DFT results

Compound, Symmetry, Functional, Remark, ΔEf [eV per atom]
rhombohedral B₇NAs₆, R3, PET-OMat-S+D3(BJ) (machine-learned potential), -, -0.02
rhombohedral InGaAl₃P₅, R3m, r2SCAN, -, -0.61
tetragonal GaAl₂P₂As, I4̄m2, PBEsol, -, -0.46
rhombohedral HfZrVN₂, R3m, MS0, -, -1.30
tetragonal MgCd₂HgS₄, I4̄2m, rev-vdW-DF2, doubtful: it includes the strain energy of another functional's geometry, -0.78
tetragonal RbNaTe, P4/nmm, PBEsol+D3, -, -1.09
rhombohedral Al₈PAs₃Sb₄, R3m, r2SCAN, -, -0.41
tetragonal MoPb₂, I4/mcm, WC, doubtful: it includes the strain energy of another functional's geometry, 0.34
cubic CdSn, Pm3̄m, MACE-MPA-0 (machine-learned potential), -, 0.08
rhombohedral GaSbO₃, R3m, r2SCAN, -, -1.69
WHfTiO6, P312, LDA, -, -3.06
RbScC2S4O2, P-1, r2SCAN, -, -1.15
monoclinic Au₂B₂STe₂Se, C2, revTPSS, doubtful: it includes the strain energy of another functional's geometry, 0.18
tetragonal K₅AuO₂Se, P4/mmm, r2SCAN, -, -1.22
rhombohedral CsAlC₂O₆, R3̄, r2SCAN, -, -2.10
SrCd2C3N6, C2/m, LDA, -, -0.37
hexagonal ordered Mg₀.₅Cd₁.₅Pd, P6/mmm, HSE06, -, -0.33
tetragonal RhAg₄, I4/m, MACE-MPA-0 (machine-learned potential), -, 0.16
VIr7, Fm-3m, r2SCAN, -, -0.25
BaZnGe, P63/mmc, PET-MAD-S 1.6 (machine-learned potential), -, -0.62
monoclinic MgH₄O₂Br₂, C2/m, LDA, doubtful: it includes the strain energy of another functional's geometry, -1.50
tetragonal Ba₂LiAuO₄, P4/mmm, SCAN+rVV10, doubtful: it includes the strain energy of another functional's geometry, -2.14
orthorhombic BaSrAu₂Ga₂Sn₄, Amm2, rMS-RPBEl, doubtful: it includes the strain energy of another functional's geometry, -0.58
VSiW, I4mm, optB86b-vdW, -, -0.20